Simulation summary

At the Boltzmann transport at a constant relaxation time (r²SCAN's bands fitted to HSE06's, with spin-orbit coupling) level, BaCdTe2 (Pnma) (temperature: 300, bands: hse06, doping: 19) shows a Seebeck coefficient with 10¹⁹ electrons per cm³ at 300 K from the bands alone of -154 μV/K, a conductivity mass with 10¹⁹ electrons per cm³ at 300 K of 0.32 mₑ, a complexity factor with 10¹⁹ electrons per cm³ at 300 K of 0.9, a peak power factor with electrons at 300 K for 10 fs of 2.9 μW/(cm K²), a peak power factor with electrons at 300 K for 10 fs along the best axis of 4.4 μW/(cm K²) and a ratio of the best axis's peak power factor with electrons at 300 K to the worst axis's at that doping of 2.2.
At the Boltzmann transport at a constant relaxation time (r²SCAN's bands fitted to HSE06's, with spin-orbit coupling) level, In3AsTe3 (#160) (temperature: 300, bands: hse06, doping: 19) shows a Seebeck coefficient with 10¹⁹ electrons per cm³ at 300 K from the bands alone of -104 μV/K, a conductivity mass with 10¹⁹ electrons per cm³ at 300 K of 0.18 mₑ, a complexity factor with 10¹⁹ electrons per cm³ at 300 K of 0.9, a peak power factor with electrons at 300 K for 10 fs of 1.7 μW/(cm K²), a peak power factor with electrons at 300 K for 10 fs along the best axis of 2.1 μW/(cm K²) and a ratio of the best axis's peak power factor with electrons at 300 K to the worst axis's at that doping of 1.4.
According to a constant relaxation time in r²SCAN, AlGeTe3 (#148) (temperature: 300, doping: 19) has a Seebeck coefficient with 10¹⁹ electrons per cm³ at 300 K from the bands alone of -322 μV/K and a Seebeck coefficient with 10¹⁹ holes per cm³ at 300 K from the bands alone of 429 μV/K.
According to Boltzmann transport at a constant relaxation time (r²SCAN's bands fitted to HSE06's, with spin-orbit coupling), Cs3Nb2Cl15 (#150) (temperature: 300, bands: hse06, doping: 19) has a Seebeck coefficient with 10¹⁹ electrons per cm³ at 300 K from the bands alone of -563 μV/K, a conductivity mass with 10¹⁹ electrons per cm³ at 300 K of 45.8 mₑ, a complexity factor with 10¹⁹ electrons per cm³ at 300 K of 0.1, a peak power factor with electrons at 300 K for 10 fs of 1.5 μW/(cm K²), a peak power factor with electrons at 300 K for 10 fs along the best axis of 1.8 μW/(cm K²) and a ratio of the best axis's peak power factor with electrons at 300 K to the worst axis's at that doping of 2.3.
According to Boltzmann transport at a constant relaxation time (r²SCAN's bands fitted to HSE06's, with spin-orbit coupling), MoSe2 (P-6m2) (temperature: 300, bands: hse06, doping: 19) has a Seebeck coefficient with 10¹⁹ electrons per cm³ at 300 K from the bands alone of -353 μV/K, a conductivity mass with 10¹⁹ electrons per cm³ at 300 K of 0.56 mₑ, a complexity factor with 10¹⁹ electrons per cm³ at 300 K of 4.6, a peak power factor with electrons at 300 K for 10 fs of 17.2 μW/(cm K²), a peak power factor with electrons at 300 K for 10 fs along the best axis of 20.0 μW/(cm K²) and a ratio of the best axis's peak power factor with electrons at 300 K to the worst axis's at that doping of 1.3.
At the a constant relaxation time in r²SCAN level, Zn2GeS4 (#82) (temperature: 300, doping: 19) shows a Seebeck coefficient with 10¹⁹ electrons per cm³ at 300 K from the bands alone of -162 μV/K and a Seebeck coefficient with 10¹⁹ holes per cm³ at 300 K from the bands alone of 427 μV/K.
At the a constant relaxation time in r²SCAN level, ZnGaBS4 (#82) (temperature: 300, doping: 19) shows a Seebeck coefficient with 10¹⁹ electrons per cm³ at 300 K from the bands alone of -213 μV/K and a Seebeck coefficient with 10¹⁹ holes per cm³ at 300 K from the bands alone of 402 μV/K.
According to a constant relaxation time in r²SCAN, LiBiTe2 (R-3m) (temperature: 300, doping: 19) has a Seebeck coefficient with 10¹⁹ electrons per cm³ at 300 K from the bands alone of -321 μV/K and a Seebeck coefficient with 10¹⁹ holes per cm³ at 300 K from the bands alone of 392 μV/K.